DFT results

Compound  Space group  Functional  Result
Cm(H2PO2)3·H2O  P-1  r²SCAN+rVV10  electrons per atom (filled shells, P 3p) 1.9; band centre from the valence band top (filled shells, P 3p) -5.56 eV; electrons per atom (filled shells, O 2p) 5.0; band centre from the valence band top (filled shells, O 2p) -3.09 eV
Rb2ThBr4Cl2  C2/m  r²SCAN+rVV10  nearest neighbours (Th–Cl) 2.66 Å; nearest neighbours (Th–Br) 2.84 Å; nearest neighbours (Rb–Cl) 3.29 Å
Y2HfZrAs4  P2/m  DFT-r2SCAN  mean Bader charge (Y) 1.75 e; mean Bader charge (Hf) 1.80 e; mean Bader charge (Zr) 1.73 e; mean Bader charge (As) -1.76 e
La6GeP2Se3  C2/m  r²SCAN+rVV10  elastic constant (C46) -10.0 GPa
MnPd6Cu2  C2/m  DFT-r2SCAN  electrons per atom (filled shells, Mn 3d) 5.4; band centre from the Fermi level (filled shells, Mn 3d) -2.84 eV; electrons per atom (filled shells, Pd 4d) 9.4; band centre from the Fermi level (filled shells, Pd 4d) -2.61 eV; electrons per atom (filled shells, Cu 3d) 9.8; band centre from the Fermi level (filled shells, Cu 3d) -2.09 eV
RbKRuO4  P21/m  DFT-r2SCAN  electrons per atom (filled shells, O 2p) 4.8; band centre from the valence band top (filled shells, O 2p) -3.68 eV
Sr2CuZn4Ge3  P-4m2  DFT-r2SCAN  colour CIELAB (L*) 76; colour CIELAB (a*) -1; colour CIELAB (b*) 0.00; colour CIELAB (C*) 1
RaGaAlO4  P321  DFT-r2SCAN  electrons per atom (filled shells, O 2p) 5.2; band centre from the valence band top (filled shells, O 2p) -1.65 eV
SrZn2GaAl  I4mm  DFT-r2SCAN  resistivity times mean free path along worst axis 13.6 ×10⁻¹⁶ Ω m²
Lu5Pd2Sb  I4/mcm  DFT-r2SCAN  nearest neighbours (Lu–Pd) 2.92 Å; nearest neighbours (Lu–Sb) 3.18 Å
Sr4YS5  I4/m  r²SCAN+rVV10  permittivity at 633 nm (ε1) 2.4; permittivity at 633 nm (ε2) 0.29
NbCoRhPt  Pmmm  DFT-r2SCAN  field gradient Vzz (Nb) -1.56 ×10²¹ V/m²; field gradient's asymmetry (Nb) 0.85; quadrupole coupling size (Nb) 12.1 MHz; highest NQR line (Nb) 1.89 MHz; field gradient Vzz (Co) 0.98 ×10²¹ V/m²; field gradient's asymmetry (Co) 0.47
ScPdAu  Cmcm  DFT-r2SCAN  interband ε2 (3 eV) 13; interband ε2 (5 eV) 7.5
Sc12Ir3Br16  P-1  r²SCAN+rVV10  volume 27.6 Å³/atom
nickel  R-3m  DFT-r2SCAN  states at the Fermi level 0.88 per eV per atom
Sc4CN  P2/m  DFT-r2SCAN  permittivity at 633 nm (ε1) 2.4; permittivity at 633 nm (ε2) 4.7